DFT results

PdCoSi4 [No. 166], under 10 GPa pressure by DFT (r2SCAN) => unit-cell edge length a 3.797 Å, lattice parameter c 19.18 Å, mass density 5.777 g/cc, nearest-neighbor distance averaged over all atoms 2.276 Å, average distance from the Pd site to its 8 nearest neighbors 2.424 Å
Zr12MnCoTe4 [No. 189], +3% (0001) biaxial strain by DFT (LDA) => unit-cell edge length a 7.910 Å, lattice parameter c 6.911 Å, mass density 7.622 g/cc, nearest-neighbor distance averaged over all atoms 2.786 Å, shortest bond length from Mn to its first coordination sphere 2.560 Å, maximum first-shell bond length around manganese 2.560 Å
W3MoSi8 [No. 12] by DFT-PBEsol => unit-cell edge length a 12.40 Å, lattice constant b 3.203 Å, lattice parameter c 8.458 Å, mass density 9.014 g/cc, nearest-neighbor distance averaged over all atoms 2.596 Å, interaxial angle β in the conventional cell 106.9 deg
EuIrAs [P213] by PBE+U => unit-cell edge length a 6.550 Å
YTaO4 [P-4m2] by DFT-PBE => unit-cell edge length a 3.585 Å, lattice parameter c 5.435 Å, mass density 7.938 g/cc, nearest-neighbor distance averaged over all atoms 2.100 Å, shortest bond length from Ta to its first coordination sphere 2.021 Å, maximum first-shell bond length around tantalum 2.021 Å [observed: YTaO4 (phase not stated): density = 7.5 g/cm³ (Nb-activated phosphor)]
ZrO2 [No. 137], -2.4% (001) biaxial strain by DFT-PBE => unit-cell edge length a 3.524 Å, lattice parameter c 5.328 Å, mass density 6.184 g/cc, nearest-neighbor distance averaged over all atoms 2.047 Å, shortest bond length from Zr to its first coordination sphere 2.047 Å, maximum first-shell bond length around zirconium 2.047 Å [observed: unstrained ZrO2 (tetragonal, P42/nmc): a = 5.11 Å (face-centred fluorite-type cell), density = 6.1 g/cm³ (high-temperature form)]
B4P3N [No. 215] by DFT-PBE => unit-cell edge length a 4.339 Å, mass density 3.052 g/cc, nearest-neighbor distance averaged over all atoms 1.796 Å
CoPdSi2 [No. 4] by DFT-PBEsol => unit-cell edge length a 4.589 Å, lattice constant b 4.610 Å, lattice parameter c 4.603 Å, mass density 7.558 g/cc, nearest-neighbor distance averaged over all atoms 2.378 Å, interaxial angle β in the conventional cell 91.82 deg